Task: estimate the MACE-MPA-0 (machine-learned potential) result for SnInCuO4 (space group Imma, No. 74).
Answer: formation energy from the elements -1.31 eV per atom

Task: estimate the DFT (PBE) result for the (11-20) HgZnTe2 surface (space group R3m, No. 160) (11.3 Å thick).
Answer: surface energy γ 0.14 J/m²

Task: estimate the revPBE result for TiVNb2N4 (space group P-3m1, No. 164).
Answer: average DOS within approximately ±0.4 eV of the Fermi level 0.535 states/eV per atom

Experiment gives Tl (phase not stated) a mean surface energy of 0.56 J/m² (553 K).
Q: What does DFT (PBE) give for the (111) β-thallium surface (16.1 Å thick) (remark: doubtful)?
A: The surface energy γ is 0.21 J/m².

Q: What does DFT-LDA give for a neutral vacant Cd site (Va_Cd) (site 1 of 5) in ZnCd5Se3Te3 (space group Cm, No. 8) (supercell size: 36 atoms, reference: pure elements)?
A: The defect formation energy is 2.54 eV.

Task: estimate the vdW-DF result for a 2D sheet of rhombohedral tungsten disulfide (thickness of 2 layers).
Answer: hole conductivity effective mass (directional harmonic mean) 1.025 mₑ

Task: estimate the r2SCAN meta-GGA result for a neutral vacant W site (Va_W) (site 1 of 2) in WN (tungsten mononitride) (space group P63/mmc, No. 194) (tungsten-rich, 32 atoms/cell).
Answer: defect formation energy -0.55 eV

Q: What does HSE06 hybrid DFT give for the (001) TiGe2O6 surface (space group C2, No. 5) (17.3 Å thick)?
A: The theoretical bandgap is 5.46 eV.

Q: What does DFT-LDA give for the (11-20) Si2CGe surface (space group R3m, No. 160) (5.0 Å thick)?
A: The E_vac − EF is 5.06 eV.

Q: What does DFT (PBEsol) give for InGaAlP3 (space group Imm2)?
A: The frequency of the lowest Γ-point optical mode (negative values denote imaginary frequencies) is 73.69 cm^-1.

Q: What does DFT (PBE) give for vanadium on the Ti site in NiCoTiSi3 (space group R3m, No. 160) (-1% biaxial strain in the (0001) plane (indexed on the ordered cell), 1 in 4)?
A: The substitution energy E_sub is 0.28 eV.

Q: What does PET-OMAD-S (machine-learned potential) give for SiGe (space group R-3m, No. 166)?
A: The volume is 21.3 Å³/atom.

Q: What does DFT (PBE) give for the (0001) surface of β-Sn3N4 (space group P63/m) (3.4 Å film) (remark: doubtful: it includes the strain energy of another functional's geometry)?
A: The surface energy γ is 0.92 J/m².

Experimentally, AlN (P63mc) has an ionisation energy of 9.5 eV (air-exposed epitaxial film, unchanged after sputter and anneal, synchrotron ARUPS).
Task: estimate the DFT (PBE) result for the (001) rock-salt aluminum nitride surface (4.0 Å thick).
Answer: E_vac − E_VBM 4.97 eV

Q: What does r2SCAN meta-GGA give for LuLaO2Cl2 (space group Imma, No. 74) (remark: doubtful: it includes the strain energy of another functional's geometry)?
A: The formation energy from the elements is -3.42 eV per atom.

Task: estimate the revPBE result for the (110) Cu2CoTi surface (space group Pmmm, No. 47) (6.5 Å thick) (remark: doubtful).
Answer: E_vac − EF 4.24 eV